Computed values

α-cristobalite SiO2(101) with 4.9 single silanols per nm², reaction O-Si(OEt)3* + NH2 → O-Si(OEt)2(OCHMe)* + NH3 (hydrogen abstraction by a radical; following O-H* + Si(OEt)4 → O-Si(OEt)3* + EtOH; the grafted Si is bonded to one O of the surface), 1.63 nm² cell | HSE06-D3(BJ)//r2SCAN+rVV10 with a ωB97M-V cluster correction (remark: not checked against measurements; depends by tenths of an eV on whether the radical is hydrogen-bonded; depends on whether the radical takes a hydrogen bond) | activation barrier (from the adsorbed state): 0.43 eV | transition-state energy (relative to the separated reactants): 0.29 eV | reverse barrier (from the adsorbed products): 0.99 eV | overall barrier (largest rise from any state to a later one, desorption included): 0.43 eV
H/Ge(111) at a coverage of one H on every top-layer Ge atom, etch step (*Ge)SiH3 + HF(g) → *GeH + SiH3F(g) (HF breaking the last Si-Ge back bond), 1.25 nm² cell | HSE06-D3(BJ)//r2SCAN+rVV10 (remark: r2SCAN+rVV10 missed its lab check on barriers) | activation barrier (from the adsorbed state): 1.59 eV | transition-state energy (relative to the separated reactants): 1.45 eV | reverse barrier (from the adsorbed products): 2.21 eV
Si(100)-(2×1):Cl with one Cl per dimer atom, etch step (*Si)2(*SiCl)SiCl + H2O(g) + H2O(g) → (*Si)2(*SiCl)Si(OH) + HCl(g) + H2O(g) (H2O replacing Cl, with a second H2O as the proton's relay), 1.18 nm² cell | RPBE//r2SCAN+rVV10 (remark: r2SCAN+rVV10 missed its lab check on barriers) | activation barrier (from the start of the path): 0.50 eV
β-Si3N4(0001) terminated with 6.0 NH2 and 6.0 NH groups per nm², reaction N-Zr(NEtMe)3* + NH3 + NH3 → N-Zr(NH2)(NEtMe)2* + HNEtMe + NH3 (co-reactant's ligand exchange; following N-H* + Zr(NEtMe)4 → N-Zr(NEtMe)3* + HNEtMe; the grafted Zr is bonded to one NH and one NH2 of the surface), 1.50 nm² cell | rev-vdW-DF2//r2SCAN+rVV10 (remark: r2SCAN+rVV10 missed its lab check on barriers; a higher saddle may lie on the way) | activation barrier (from the adsorbed state): 1.28 eV | transition-state energy (relative to the separated reactants): 0.35 eV | reverse barrier (from the adsorbed products): 0.62 eV